Compound & System & Functional & Remark & Surface excess energy per unit area relative to the parent crystal and gaseous HF at 0 K, averaged over both sides [J/m2] & Relative energy vs. bulk hexagonal P-3m1 phase and free HF at 0 K [meV per cation] & Adsorption energy per HF relative to the bare film (negative if favorable) [eV] \\
\hline
free-standing (0001) film of 4 cation layers cut from hexagonal (P-3m1) La$_{2}$O$_{3}$ & indexed on a 3.9 × 3.9 × 6.1 Å cell, 2×2 cell, with 5 HF taken up on each face per 53 Å² cell & r2SCAN+rVV10 & not checked against measurements; the film left that phase as it relaxed, and what it became depends on the search; the phase may yet survive in DFT & -2.201 & -917.5 & -2.117 \\